Calculated properties

Calculations on ordered Ta0.5Nb0.5OS (space group #8) (+0.8% (100) biaxial strain) with PBE+D3(BJ) yield a longest distance from Ta to its first shell of neighbours of 2.130 Å and a strain normal to the (100) plane of -0.364 %.

With GGA-PBE, we obtain for C1 N2 Ta2 W1 (space group #38) (+1.5% uniaxial deformation along [010]) a longest distance from Ta to its first shell of neighbours of 2.196 Å and a mean transverse strain of -0.403 %.

Calculations on Nb5 P6 Ta1 (space group #44) (+2.4% (010) biaxial strain) with GGA-PBE yield a longest distance from Ta to its first shell of neighbours of 2.566 Å and a strain normal to the (010) plane of -1.884 %.

Calculations on O5 Ta2 (space group #59) (-0.5% (100) biaxial strain) with GGA-PBE yield a longest distance from Ta to its first shell of neighbours of 2.211 Å and a strain normal to the (100) plane of 0.387 %.

Calculations on S2 Se2 Ta1 Ti1 (space group #12) (+1.5% (100) biaxial strain) with PBE+D3(BJ) yield a longest distance from Ta to its first shell of neighbours of 2.582 Å and a strain normal to the (100) plane of -0.596 %.

With GGA-PBE, we obtain for O5 Ta1 V1 (space group #6) (at 3 gigapascals) a longest distance from Ta to its first shell of neighbours of 2.115 Å and a change in volume of -3.796 %.

With GGA-PBE, we obtain for ordered Ta0.5Nb0.5N (space group #5) (+1% (010) biaxial strain) a longest distance from Ta to its first shell of neighbours of 2.188 Å and a strain normal to the (010) plane of -0.688 %.

Calculations on O4 Ta1 V1 (space group #65) with GGA-PBEsol yield a longest distance from Ta to its first shell of neighbours of 1.999 Å.